Calculations on a P6₃mc ZnS(101̄0) [4H polytype]/Fdd2 Sr₃As₄(110) stack with r2SCAN+rVV10 yield a work per unit area to separate the interface into two free surfaces of 0.67 J m-2, a shortest interfacial contact distance of 2.49 Å and a dipole-induced potential shift at the interface of 1.31 eV.

Calculations on ordered In₀.₅Ga₀.₅As in P4̄m2 with HSE06 hybrid DFT yield a calculated band gap with SOC of 0.59 eV. Measurements on In0.5Ga0.5As (alloy, F-43m) find a band gap of 0.72 eV (polycrystal, 300 K, direct, n = 5e16 to 2.5e18 cm-3, photoconductivity).

With r2SCAN+rVV10 with HSE06 band edges, we obtain for a film of P4₁2₁2 MgAs₄(100) on Pnma YScO₃(100) a valence band discontinuity ΔEv (positive if higher in the film) of 2.39 eV and a conduction band discontinuity ΔEc (positive if higher in the film) of -2.51 eV.

Calculations on a Pnma Sb₂S₃(100)/P4̄3m Cu₃VSe₄(110) stack with r2SCAN+rVV10 yield a work per unit area to separate the interface into two free surfaces of 0.47 J m-2, a shortest interfacial contact distance of 2.20 Å and a dipole-induced potential shift at the interface of -0.47 eV.

Calculations on a Fm3̄m CaF₂(111)/Fm3̄m NiSi₂(111) stack with r2SCAN+rVV10 (remark: this method missed its lab check) yield a film k-value (static, out-of-plane) of 6.90.

Calculations on Sc3La on amorphous Al2O3 with r2SCAN meta-GGA (remark: a learned potential made the glass) yield a work function Φ of the detached electrode of 2.912 eV and an unrelaxed work of adhesion of 3.922 J m-2.

Calculations on a P4₂/mnm MgH₂(110)/F4̄3m CdTe(110) stack with r2SCAN+rVV10 yield a work per unit area to separate the interface into two free surfaces of 0.64 J m-2, a shortest interfacial contact distance of 1.95 Å and a dipole-induced potential shift at the interface of -0.26 eV.

With a dielectric-dependent hybrid + spin-orbit coupling, we obtain for the β-Al₀.₇₅In₀.₂₅GaO₃/β-Al₁.₅In₀.₂₅Ga₀.₂₅O₃ heterojunction grown on β-Ga₂O₃(2̄01) (remark: this method failed a lab check: barrier for holes) a valence band discontinuity ΔEv (positive if higher in the first layer) of 0.238 eV.

With r2SCAN with HSE06 band edges, we obtain for α-Ga₂O₃(112̄0) contacted by ScB₂ (remark: this method failed its lab check) an electron barrier height of 0.39 eV and a hole barrier height of 4.24 eV.

With r2SCAN+rVV10, we obtain for the 1L-phosphorene/Cu(100) interface a rigid work of separation of 1.572 J m-2, an equilibrium interlayer distance deq of 2.128 Å, a WF of the contact of 4.655 eV and a vacuum level (VL) shift due to the added sheet of -0.089 eV.

Calculations on crystalline W₃Mo in contact with Al₂O₃, with 2 interfacial O atoms per nm² with r2SCAN with HSE06 band edges (remark: a learned potential made the glass; doubtful) yield a hole barrier height of 3.824 eV.

With r2SCAN+rVV10 with HSE06 band edges, we obtain for a film of R3̄c NdAlO₃(0001) on P2₁2₁2₁ BaSiO₃(001) (remark: 4f levels left out) a valence band discontinuity ΔEv (positive if higher in the film) of -0.57 eV and a conduction band discontinuity ΔEc (positive if higher in the film) of -1.36 eV.

With r2SCAN+rVV10 with HSE06 band edges, we obtain for a film of Fm3̄m PbS(100) on P4/nmm BaHfN₂(001) a valence band discontinuity ΔEv (positive if higher in the film) of 0.83 eV.

With r2SCAN+rVV10 with HSE06 band edges, we obtain for Pt(111) on GaN(10−10) (wurtzite structure) an electron barrier height of 1.76 eV. Experiment gives Pt on GaN a Schottky barrier for electrons of 1.04 eV (n-type).

With r2SCAN+rVV10 with HSE06 band edges, we obtain for Im3̄m Ta(110)/P2/c MgWO₄(010) (remark: this method failed a lab check: a barrier's change between two metals on one substrate) an electron barrier height of 0.47 eV and a hole barrier height of 4.34 eV.

Calculations on the Ge₀.₆Zr₀.₄O₂/1L-WS₂ insulator-semiconductor interface with r2SCAN with hybrid band edges (remark: a learned potential made the glass; this method failed its lab check) yield a conduction band offset (insulator relative to the semiconductor) of 1.035 eV and a valence band offset (hole barrier) of 3.21 eV.

Calculations on largely disordered Pb₃Zr in contact with Al₂O₃, with 4.5 interfacial O atoms per nm² with r2SCAN meta-GGA (remark: a learned potential made the glass) yield a work function Φ of the detached electrode of 4.373 eV.

With r2SCAN meta-GGA, we obtain for InAlAs₂(001) contacted by Y₃Si₅ a specific interfacial energy of 0.24 J m-2.

Calculations on the Ba₀.₅Pb₀.₅HfO₃/Ba₀.₅Pb₀.₅SnO₃ heterojunction grown on Ba₀.₅Pb₀.₅SnO₃(001) with a dielectric-dependent hybrid + spin-orbit coupling (remark: this method failed a lab check: barrier for electrons) yield a conduction band discontinuity ΔEc (positive if higher in the second layer) of -1.919 eV.

With r2SCAN meta-GGA, we obtain for ZnO(0001̄) contacted by TaS₂ a specific interfacial energy of -0.68 J m-2.

With r2SCAN+rVV10, we obtain for the 1L-MoS₂/Cu(110) interface a rigid work of separation of 1.107 J m-2, an equilibrium interlayer distance deq of 2.154 Å, a WF of the contact of 4.468 eV and a vacuum level (VL) shift due to the added sheet of 0.254 eV.

With r2SCAN with HSE06 band edges, we obtain for Si(110) contacted by Re an electron barrier height of 0.48 eV and a hole barrier height of 0.64 eV. In the lab, Re on Si shows a Schottky barrier for electrons of 0.75 eV (lightly doped n-type, diode saturation current).

With r2SCAN+rVV10, we obtain for monolayer PtTeS stacked on monolayer ZrS₂ a binding energy per unit area of 14.35 meV Å⁻², a van der Waals gap of 3.264 Å and an interface dipole (ID) of 0.035 eV.

Calculations on a film of P4̄m2 Si₃Ge(210) [diamond structure (310)] on R3̄m RbHoO₂(101̄1) with r2SCAN+rVV10 with HSE06 band edges (remark: 4f levels left out) yield a valence band discontinuity ΔEv (positive if higher in the film) of 3.60 eV and a conduction band discontinuity ΔEc (positive if higher in the film) of -0.64 eV.